When CH2CCHC(ads) → CH2C(ads) + CHC(ads) on Ni2Al3(10-11) with Al termination is calculated with r2SCAN+rVV10//rev-vdW-DF2 (remark: not checked against measurements), the energy change of the surface reaction, each species adsorbed on its own is 0.05 eV.
We ran HSE06 on r2SCAN geometries on an H atom (neighbours Ga at 1.54 Å (which has 3 O), Zn at 2.20 Å (4 O); nearest O at 2.43 and 2.56 Å) at an O vacancy holding one H (charge -1; as H on metal; the missing O was bonded to 2 Ga and 1 Zn; nearest metals Ga at 1.7 Å, Zn at 1.9 Å, Ga at 2.5 Å, Zn at 3.2 Å and Ga at 3.3 Å) in amorphous multicomponent oxide with In, Ga and Zn cations in a mole ratio of 1:3:6 (remark: such values missed their lab check, which had only other elements; a learned potential made the glass; it may ionize in a larger cell; metals trap two of the electrons, and in HSE06 such forms are almost never as stable as charge +1) and found that its quadrupolar coupling C_Q(²H) is 0.081 MHz and its asymmetry ηQ of the quadrupole coupling tensor is 0.08.
We ran r2SCAN+rVV10 on the reaction Si-N + CH3OH → Si-OCH3 + H-N of one molecule with one Si-N bond in SiOCN glass (H atomic fraction 11%, model stoichiometry Si40O40N18C10H14) (attack on Si bonded to 1 O and 3 N, at one 1.72 Å bond chosen for a low-energy TS, the leaving N linked to 1 H and 2 Si with angles of 116° and 116° to that bond) (remark: the glass is a bond-switching model) and found that its zero-point contribution to the precursor-state energy (referenced to the gas-phase molecule and pristine glass) is 0.07 eV.
We ran transition-state theory with Eckart tunneling on r2SCAN-D4//ωB97X-D3(BJ) on the gas-phase protolysis Ru(C2H5)Cp(CO)2 + CH3SH → Ru(CH3S)Cp(CO)2 + C2H6 (remark: the same calculation in ωB97M-V missed its lab check on rates) and found that its log10 of the high-pressure-limit rate constant (cm³ molecule⁻¹ s⁻¹) at 100 °C is -39.7, its log10 of the high-pressure-limit rate constant (cm³ molecule⁻¹ s⁻¹) at 200 °C is -34.4, its log10 of the high-pressure-limit rate constant (cm³ molecule⁻¹ s⁻¹) at 300 °C is -31.0 and its log10 of the high-pressure-limit rate constant (cm³ molecule⁻¹ s⁻¹) at 400 °C is -28.5.
When a Re dopant on a Sn site in rutile tin dioxide (total magnetic moment 2 μB for q = +1 and 3 μB for q = 0) is calculated with r2SCAN + one-dimensional multiphonon theory with HSE06 coupling (remark: one charge would lose its carrier to a band; from an extrapolated curve; such values missed their lab check badly, and real capture can be far faster), the hole-capture cross section of the 0 charge state at 300 K, direct multiphonon process is 4e-20 cm².
When an unsupported 8-cation-layer Hf0.5Zr0.5O2 (110) slab cleaved from the monoclinic P21/c phase (alternating Hf and Zr planes, 1 HCl adsorbed per 38 Å² cell on each surface) is calculated with r2SCAN on r2SCAN+rVV10 geometries (remark: not checked against measurements; sensitive to the arrangement of H), the size of the vacuum-level shift from one face to the other is 0.13 eV.
When the reaction Mo(cyclo[CCHCHCHCHCH])(CO)3* → Mo(CO)3* + cyclo[CCHCHCHCHCH]* on Mo(110) is calculated with harmonic transition-state theory on rev-vdW-DF2 (remark: this method missed its lab check on barriers; an adsorbate's ring lies on the surface, and has nearly left its metal), the log10 of the forward rate constant in s⁻¹ at 200 °C is 7.5, the log10 of the forward rate constant in s⁻¹ at 300 °C is 8.3 and the log10 of the forward rate constant in s⁻¹ at 400 °C is 8.8.
When a Si vacancy with added H near the interface of pseudomorphic Si0.75Ge0.25 on Si(001) (z = 3.4 Å into Si, with z = 0 at interface 1) is calculated with HSE06 (remark: one site in one model), the net spin moment of the cell at charge +1 is 0.00 Bohr magnetons, the d_min of the H atom (bond to Si, q = +1) is 1.481 Å and the Q(H) from IAO analysis, charge state +1 is -0.09 e.